Relaxed structures from a DFT study of these cases:
- a Si dangling bond (backed by three Si, a centre of the Pb family) with added O near the interface of SiO2 on Si(001) (model 3)
- a Si dangling bond (backed by three Si, a centre of the Pb family) near the interface of SiO2 on Si(001) (model 3)

They can include metastable forms and reference structures, such as a clean host or a free molecule. Learned potentials proposed many of the starting structures, and made any amorphous part.

A periodic cell (H5O70Si133, charge +1), relaxed in HSE06:
208
Lattice="10.8886 0 0 0 10.8886 0 0.5359 0.1607 30.0152" pbc="T T T"
O 2.807 8.188 0.172
O 8.304 2.712 0.268
Si 4.392 4.123 0.639
Si 1.651 7.098 0.613
Si 3.928 9.309 0.635
Si 1.282 1.281 0.721
Si 7.237 1.567 0.782
Si 9.421 3.779 0.843
Si 7.45 7.386 0.794
Si 9.139 9.111 0.759
Si 2.814 5.421 1.864
Si 2.819 0.027 1.977
Si 8.314 5.522 1.986
Si 0.084 8.209 1.977
Si 5.568 8.211 1.96
Si 5.661 2.777 2.061
Si 8.289 10.852 2.111
Si 10.923 2.616 2.178
Si 4.211 1.389 3.328
Si 1.474 4.091 3.324
Si 4.21 6.77 3.279
Si 6.966 4.171 3.408
Si 9.702 6.798 3.385
Si 1.444 9.57 3.356
Si 6.827 9.574 3.417
Si 9.619 1.276 3.531
Si 2.838 8.16 4.646
Si 2.839 2.741 4.689
Si 0.148 5.439 4.739
Si 5.543 5.474 4.734
Si 8.264 8.174 4.692
Si 5.514 0.051 4.767
Si 8.276 2.749 4.766
Si 0.134 10.854 4.825
Si 1.491 1.389 6.098
Si 6.894 1.402 6.11
Si 4.187 4.094 6.074
Si 9.659 4.093 6.105
Si 1.5 6.822 6.067
Si 6.913 6.835 6.087
Si 4.156 9.531 6.067
Si 9.61 9.503 6.11
Si 2.836 5.453 7.436
Si 8.278 5.46 7.439
Si 5.54 8.198 7.436
Si 10.996 8.153 7.433
Si 2.828 10.902 7.448
Si 8.26 10.906 7.444
Si 11.003 2.728 7.463
Si 5.542 2.756 7.455
Si 4.197 1.381 8.8
Si 9.618 1.373 8.816
Si 1.474 4.095 8.807
Si 6.913 4.107 8.81
Si 4.191 6.817 8.795
Si 9.645 6.809 8.807
Si 1.441 9.544 8.786
Si 6.89 9.563 8.81
Si 2.806 8.179 10.124
Si 8.264 8.183 10.133
Si 2.842 2.737 10.157
Si 8.255 2.738 10.181
Si 10.995 5.44 10.166
Si 5.561 5.472 10.165
Si 5.547 10.94 10.181
Si 10.972 10.89 10.162
Si 1.479 1.357 11.488
Si 4.197 4.107 11.522
Si 9.623 4.099 11.534
Si 1.458 6.822 11.505
Si 6.93 6.831 11.52
Si 4.161 9.546 11.468
Si 9.587 9.541 11.52
Si 6.888 1.413 11.584
Si 11.035 2.738 12.831
Si 10.918 8.127 12.842
Si 5.562 8.239 12.805
Si 2.883 5.524 12.86
Si 8.264 5.458 12.912
Si 2.784 10.841 12.852
Si 8.248 10.904 12.914
Si 5.503 2.777 12.958
Si 1.505 4.132 14.15
Si 4.124 1.307 14.215
Si 9.727 1.352 14.193
Si 4.274 6.908 14.204
Si 1.386 9.446 14.172
Si 6.88 4.187 14.328
Si 9.578 6.835 14.31
Si 6.841 9.548 14.268
Si 2.768 2.709 15.509
Si 8.286 2.688 15.506
Si 2.809 8.171 15.513
Si 11.067 5.485 15.581
Si 10.899 10.715 15.562
Si 5.691 5.766 15.695
Si 8.158 8.186 15.668
Si 5.481 10.917 15.651
O 3.928 3.308 16.467
O 1.663 2.197 16.609
Si 9.914 3.824 16.67
Si 7.16 1.173 16.893
Si 1.781 6.592 16.915
Si 3.848 9.726 16.902
Si 9.277 9.744 16.914
Si 4.281 4.728 17.142
Si 1.33 0.718 17.212
Si 6.814 7.151 17.281
O 8.248 10.939 17.402
O 2.915 5.554 17.487
O 2.701 10.767 17.516
H 10.357 3.391 18.009
O 6.619 2.109 18.11
O 1.041 7.307 18.165
O 9.893 9.015 18.25
Si 5.256 8.604 18.4
O 0.422 0.949 18.524
O 5.141 4.369 18.464
O 7.749 4.412 18.837
Si 6.403 3.475 18.944
O 9.566 6.439 18.878
Si 10.581 7.717 18.947
Si 8.005 6.017 19.126
O 5.934 9.854 19.223
O 4.668 7.577 19.534
Si 11.067 1.125 20.116
O 6.052 3.051 20.442
O 11.01 8.116 20.444
O 9.479 1.132 20.495
O 0.862 2.518 20.53
O 7.749 6.262 20.713
Si 5.707 10.394 20.742
O 4.744 0.791 20.827
O 0.825 10.702 20.819
O 3.417 3.012 20.93
Si 4.561 7.675 21.158
Si 4.84 2.346 21.257
O 7.149 10.842 21.273
O 1.667 4.913 21.382
Si 1.914 3.297 21.48
O 3.051 7.257 21.544
Si 10.999 9.391 21.451
Si 8.681 0.254 21.621
O 4.988 9.191 21.563
O 9.442 9.724 21.734
O 5.547 6.661 21.919
Si 7.034 6.101 22.177
Si 2.363 6.023 22.339
O 7.007 4.56 22.672
O 5.257 2.534 22.802
O 0.862 9.059 22.821
O 8.725 1.019 23.028
O 1.663 2.703 22.955
O 3.522 5.224 23.129
O 7.724 6.973 23.348
O 1.341 6.589 23.444
Si 6.237 3.511 23.649
H 2.035 3.132 23.73
Si 0.689 7.962 23.992
O 10.033 7.68 24.255
Si 8.109 1.212 24.504
O 7.237 2.574 24.493
O 5.359 4.361 24.704
Si 3.936 5.11 24.678
Si 8.582 7.205 24.707
O 7.208 10.803 24.912
O 2.755 4.204 25.321
O 4.056 6.571 25.337
O 1.361 8.495 25.337
O 9.355 1.417 25.506
O 8.689 5.807 25.529
O 7.976 8.378 25.651
O 5.462 8.815 25.721
H 2.769 10.547 25.799
Si 6.897 9.56 25.917
O 0.768 2.685 26.152
Si 4.563 7.655 26.43
Si 2.135 9.39 26.441
Si 10.17 2.223 26.636
Si 2.039 3.563 26.618
O 9.36 3.593 26.971
Si 8.965 5.17 26.995
O 3.279 8.405 27.07
O 3.121 2.616 27.346
O 5.3 4.138 27.441
O 6.924 10.191 27.416
O 5.418 6.818 27.532
O 1.623 4.766 27.601
O 1.092 9.929 27.558
O 10.184 6.009 27.685
O 5.362 1.437 27.774
O 10.365 1.173 27.862
O 7.611 5.338 27.853
Si 4.565 2.815 28.034
Si 6.028 5.432 28.112
Si 6.151 0.22 28.504
Si 0.571 5.517 28.563
Si 11.029 10.755 28.571
O 9.92 9.747 29.201
O 1.371 6.709 29.305
O 5.112 10.171 29.319
H 7.698 7.301 29.378
O 7.208 0.914 29.502
O 4.397 3.124 29.615
O 10.89 4.455 29.629
O 5.758 5.359 29.716
H 2.365 2.392 29.77
O 0.968 0.341 29.872

A periodic cell (H5O70Si133, net moment 1 μB), relaxed in HSE06:
208
Lattice="10.8886 0 0 0 10.8886 0 0.5359 0.1607 30.0152" pbc="T T T"
O 2.821 8.187 0.165
O 8.319 2.711 0.263
Si 4.403 4.126 0.636
Si 1.665 7.098 0.613
Si 3.941 9.308 0.634
Si 1.292 1.281 0.718
Si 7.249 1.567 0.78
Si 9.434 3.777 0.845
Si 7.464 7.385 0.791
Si 9.153 9.111 0.756
Si 2.827 5.42 1.863
Si 2.83 0.026 1.973
Si 8.327 5.521 1.984
Si 0.097 8.209 1.974
Si 5.582 8.21 1.957
Si 5.673 2.778 2.056
Si 8.302 10.852 2.106
Si 0.047 2.613 2.178
Si 4.225 1.388 3.324
Si 1.49 4.088 3.323
Si 4.225 6.768 3.277
Si 6.98 4.168 3.405
Si 9.718 6.796 3.382
Si 1.458 9.569 3.355
Si 6.842 9.572 3.415
Si 9.633 1.273 3.529
Si 2.853 8.158 4.644
Si 2.855 2.738 4.688
Si 0.164 5.437 4.736
Si 5.559 5.472 4.733
Si 8.28 8.172 4.69
Si 5.529 0.05 4.763
Si 8.29 2.746 4.763
Si 0.149 10.851 4.824
Si 1.508 1.385 6.097
Si 6.91 1.399 6.107
Si 4.204 4.09 6.072
Si 9.677 4.089 6.099
Si 1.517 6.819 6.066
Si 6.931 6.832 6.085
Si 4.173 9.528 6.064
Si 9.627 9.5 6.109
Si 2.853 5.45 7.435
Si 8.299 5.456 7.435
Si 11.014 8.15 7.432
Si 5.557 8.196 7.433
Si 2.846 10.896 7.447
Si 8.277 10.904 7.443
Si 11.02 2.728 7.459
Si 5.559 2.753 7.454
Si 4.214 1.377 8.798
Si 9.638 1.373 8.812
Si 1.489 4.093 8.806
Si 6.936 4.103 8.805
Si 4.213 6.811 8.791
Si 9.664 6.802 8.805
Si 1.46 9.538 8.787
Si 6.908 9.559 8.808
Si 2.826 8.169 10.124
Si 8.282 8.175 10.127
Si 2.856 2.732 10.151
Si 8.277 2.738 10.18
Si 11.014 5.438 10.17
Si 5.586 5.468 10.159
Si 5.567 10.937 10.179
Si 10.99 10.889 10.157
Si 1.492 1.357 11.486
Si 4.221 4.101 11.504
Si 9.641 4.099 11.541
Si 1.486 6.812 11.514
Si 6.952 6.825 11.521
Si 4.181 9.54 11.463
Si 9.604 9.536 11.506
Si 6.913 1.407 11.582
Si 11.049 2.732 12.833
Si 10.935 8.131 12.83
Si 5.582 8.235 12.804
Si 2.801 10.837 12.842
Si 5.527 2.778 12.942
Si 2.909 5.492 12.859
Si 8.281 5.46 12.925
Si 8.276 10.895 12.908
Si 4.154 1.297 14.193
Si 9.713 1.366 14.194
Si 1.517 4.127 14.156
Si 4.293 6.899 14.197
Si 1.398 9.454 14.167
Si 6.898 4.166 14.331
Si 9.627 6.833 14.309
Si 6.86 9.547 14.27
Si 2.812 2.701 15.489
Si 8.335 2.722 15.509
Si 2.814 8.157 15.496
Si 11.065 5.437 15.557
Si 10.924 10.751 15.553
Si 5.736 5.785 15.689
Si 8.2 8.192 15.658
Si 5.5 10.921 15.656
O 4.011 3.358 16.357
O 1.83 2.164 16.673
Si 9.665 4.099 16.794
Si 7.188 1.213 16.872
Si 1.759 6.57 16.872
Si 3.861 9.699 16.889
Si 9.3 9.769 16.901
Si 4.3 4.752 17.11
Si 1.372 0.713 17.215
Si 6.866 7.153 17.28
O 2.917 5.549 17.448
O 8.259 10.955 17.389
O 2.693 10.686 17.546
H 10.288 3.489 17.992
O 6.636 2.126 18.113
O 1.037 7.292 18.14
O 9.906 9.029 18.243
Si 5.281 8.589 18.383
O 0.445 0.943 18.521
O 5.111 4.356 18.456
Si 10.599 7.733 18.939
Si 6.371 3.474 18.961
O 7.694 4.429 18.982
O 9.573 6.47 18.962
Si 8.011 6.032 19.153
O 5.924 9.851 19.226
O 4.693 7.562 19.528
Si 11.044 1.143 20.093
O 5.981 3.02 20.442
O 11.068 8.159 20.424
O 9.451 1.123 20.463
O 0.798 2.55 20.529
O 7.741 6.336 20.741
Si 5.693 10.38 20.742
O 0.815 10.753 20.849
O 4.705 0.757 20.858
O 3.358 2.972 20.967
Si 4.563 7.661 21.145
Si 4.79 2.317 21.269
O 7.129 10.843 21.283
O 1.65 4.927 21.365
Si 11.006 9.418 21.438
Si 1.857 3.307 21.479
O 3.045 7.26 21.528
Si 8.67 0.248 21.597
O 4.995 9.169 21.57
O 9.438 9.72 21.712
O 5.518 6.64 21.938
Si 7.019 6.107 22.178
Si 2.351 6.031 22.319
O 7.002 4.554 22.653
O 5.229 2.527 22.811
O 0.851 9.083 22.825
O 8.73 1.011 23.011
O 1.569 2.75 22.966
O 3.497 5.221 23.12
O 1.332 6.602 23.428
O 7.685 6.965 23.379
Si 6.227 3.507 23.627
H 1.979 3.166 23.728
Si 0.675 7.97 23.975
O 10.019 7.683 24.234
Si 8.113 1.215 24.481
O 7.233 2.571 24.471
O 5.358 4.367 24.686
Si 3.935 5.114 24.659
Si 8.576 7.206 24.708
O 7.219 10.804 24.907
O 2.759 4.212 25.322
O 4.062 6.576 25.319
O 1.341 8.486 25.336
O 9.356 1.43 25.489
O 8.704 5.81 25.534
O 7.983 8.378 25.664
O 5.469 8.822 25.718
H 2.762 10.535 25.773
Si 6.906 9.564 25.913
O 0.774 2.687 26.151
Si 4.568 7.656 26.415
Si 2.13 9.383 26.424
Si 10.174 2.224 26.625
Si 2.046 3.565 26.615
O 9.368 3.594 26.972
Si 8.975 5.171 26.997
O 3.279 8.403 27.052
O 3.128 2.617 27.341
O 5.31 4.137 27.433
O 6.932 10.197 27.412
O 5.421 6.817 27.517
O 1.63 4.766 27.601
O 1.101 9.93 27.55
O 10.191 6.008 27.694
O 10.366 1.167 27.845
O 5.368 1.438 27.77
O 7.617 5.339 27.85
Si 4.573 2.817 28.029
Si 6.033 5.434 28.104
Si 6.16 0.223 28.502
Si 0.581 5.516 28.566
Si 11.036 10.756 28.563
O 9.931 9.746 29.195
O 1.384 6.709 29.304
O 5.123 10.171 29.316
H 7.714 7.3 29.376
O 7.219 0.919 29.496
O 4.406 3.128 29.609
O 10.905 4.451 29.631
O 5.761 5.364 29.706
H 2.377 2.392 29.767
O 0.976 0.349 29.858

A periodic cell (H5O70Si133, charge -1), relaxed in HSE06:
208
Lattice="10.8886 0 0 0 10.8886 0 0.5359 0.1607 30.0152" pbc="T T T"
O 2.827 8.185 0.165
O 8.324 2.709 0.264
Si 4.408 4.126 0.635
Si 1.67 7.096 0.617
Si 3.946 9.307 0.637
Si 1.296 1.281 0.72
Si 7.254 1.565 0.782
Si 7.47 7.384 0.795
Si 9.159 9.111 0.759
Si 9.438 3.774 0.852
Si 2.834 5.418 1.866
Si 2.834 0.025 1.975
Si 8.332 5.521 1.99
Si 0.104 8.208 1.978
Si 5.588 8.21 1.961
Si 5.679 2.779 2.056
Si 8.307 10.851 2.109
Si 0.052 2.611 2.184
Si 4.23 1.387 3.326
Si 1.496 4.087 3.327
Si 4.232 6.767 3.282
Si 6.985 4.166 3.41
Si 9.725 6.796 3.387
Si 1.464 9.567 3.36
Si 6.849 9.571 3.42
Si 9.638 1.27 3.535
Si 2.86 8.157 4.649
Si 2.863 2.737 4.694
Si 0.172 5.438 4.74
Si 5.566 5.471 4.739
Si 8.288 8.172 4.697
Si 5.535 0.05 4.767
Si 8.296 2.745 4.768
Si 0.156 10.85 4.83
Si 1.515 1.384 6.104
Si 6.916 1.399 6.114
Si 4.212 4.089 6.08
Si 9.684 4.09 6.103
Si 1.525 6.818 6.072
Si 6.94 6.83 6.092
Si 4.181 9.528 6.069
Si 9.635 9.499 6.117
Si 2.861 5.45 7.442
Si 8.308 5.455 7.443
Si 0.133 8.148 7.442
Si 5.566 8.195 7.438
Si 0.139 2.729 7.462
Si 5.568 2.753 7.463
Si 2.854 10.895 7.455
Si 8.285 10.905 7.451
Si 4.223 1.376 8.808
Si 9.646 1.377 8.817
Si 1.494 4.093 8.812
Si 6.947 4.103 8.815
Si 4.224 6.811 8.798
Si 9.673 6.801 8.816
Si 1.47 9.536 8.796
Si 6.917 9.557 8.814
Si 2.838 8.166 10.133
Si 8.291 8.177 10.138
Si 2.863 2.734 10.156
Si 8.289 2.738 10.193
Si 11.023 5.437 10.183
Si 5.597 5.469 10.168
Si 5.58 10.936 10.188
Si 10.999 10.892 10.161
Si 1.5 1.359 11.493
Si 4.226 4.105 11.507
Si 1.499 6.812 11.524
Si 6.964 6.824 11.535
Si 4.194 9.537 11.474
Si 9.609 9.547 11.512
Si 6.924 1.405 11.594
Si 9.651 4.099 11.559
Si 11.063 2.727 12.848
Si 10.941 8.138 12.825
Si 5.593 8.235 12.822
Si 2.813 10.838 12.846
Si 5.535 2.784 12.941
Si 2.918 5.488 12.874
Si 8.292 5.464 12.943
Si 8.29 10.901 12.93
Si 4.173 1.294 14.194
Si 9.717 1.381 14.222
Si 1.523 4.128 14.173
Si 4.307 6.895 14.215
Si 1.411 9.451 14.167
Si 6.915 4.143 14.336
Si 9.665 6.831 14.312
Si 6.874 9.544 14.293
Si 2.825 2.698 15.486
Si 8.407 2.793 15.544
Si 2.815 8.148 15.5
Si 10.935 10.748 15.549
Si 11.024 5.381 15.572
Si 5.769 5.772 15.692
Si 8.222 8.172 15.665
Si 5.521 10.935 15.67
O 4.029 3.359 16.346
O 1.858 2.153 16.678
Si 1.735 6.543 16.848
Si 7.228 1.257 16.859
Si 9.353 4.453 16.871
Si 3.87 9.694 16.891
Si 9.306 9.77 16.9
Si 4.308 4.754 17.103
Si 1.382 0.709 17.214
Si 6.922 7.103 17.295
O 2.919 5.545 17.43
O 8.274 10.967 17.379
O 2.695 10.674 17.558
H 10.116 3.692 17.917
O 6.652 2.136 18.119
O 1.036 7.286 18.124
O 9.915 9.036 18.248
Si 5.309 8.569 18.363
O 0.453 0.949 18.522
O 5.106 4.352 18.459
Si 10.624 7.749 18.95
Si 6.348 3.461 18.993
O 9.606 6.503 19.093
O 7.648 4.406 19.179
Si 8.046 6.003 19.157
O 5.916 9.84 19.237
O 4.704 7.548 19.518
Si 11.011 1.172 20.077
O 9.414 1.119 20.436
O 5.894 2.954 20.442
O 11.149 8.221 20.41
O 0.72 2.594 20.526
O 7.739 6.382 20.752
Si 5.679 10.352 20.752
O 4.655 0.698 20.913
O 0.801 10.821 20.884
O 3.285 2.91 21.012
Si 4.57 7.632 21.129
Si 4.726 2.266 21.291
O 1.637 4.941 21.345
O 7.107 10.84 21.301
Si 11.018 9.457 21.433
Si 1.79 3.317 21.482
O 3.044 7.258 21.518
Si 8.654 0.239 21.578
O 5.017 9.125 21.587
O 9.437 9.719 21.69
O 5.493 6.59 21.938
Si 7.01 6.092 22.157
Si 2.336 6.039 22.301
O 6.995 4.53 22.629
O 5.187 2.512 22.827
O 0.84 9.12 22.838
O 8.734 0.998 23.001
O 1.458 2.804 22.979
O 3.462 5.214 23.119
O 1.314 6.62 23.406
O 7.646 6.937 23.395
Si 6.211 3.497 23.604
H 1.915 3.197 23.725
Si 0.654 7.982 23.958
O 9.995 7.692 24.207
Si 8.111 1.213 24.463
O 7.218 2.56 24.453
Si 3.93 5.113 24.646
O 5.355 4.371 24.669
Si 8.562 7.198 24.695
O 7.225 10.799 24.907
O 2.765 4.213 25.332
O 4.059 6.577 25.308
O 1.31 8.471 25.338
O 9.35 1.441 25.479
O 8.722 5.811 25.534
O 7.975 8.367 25.666
O 5.463 8.826 25.72
H 2.744 10.519 25.748
Si 6.907 9.56 25.91
O 0.776 2.685 26.154
Si 4.562 7.654 26.404
Si 2.114 9.372 26.41
Si 10.17 2.224 26.617
Si 2.048 3.563 26.617
O 9.37 3.595 26.975
Si 8.979 5.173 26.995
O 3.27 8.398 27.039
O 3.128 2.612 27.346
O 5.312 4.132 27.428
O 6.934 10.193 27.411
O 5.413 6.813 27.51
O 1.099 9.931 27.545
O 1.63 4.76 27.607
O 10.192 6.006 27.704
O 10.358 1.162 27.835
O 5.37 1.434 27.77
O 7.615 5.343 27.841
Si 4.575 2.813 28.028
Si 6.031 5.433 28.097
Si 6.165 0.22 28.501
Si 0.584 5.513 28.573
Si 11.036 10.758 28.558
O 9.936 9.746 29.197
O 1.389 6.707 29.307
O 5.128 10.169 29.317
H 7.72 7.298 29.379
O 7.223 0.919 29.494
O 4.412 3.127 29.607
O 10.911 4.448 29.638
O 5.761 5.363 29.699
O 0.981 0.359 29.846
H 2.384 2.398 29.776
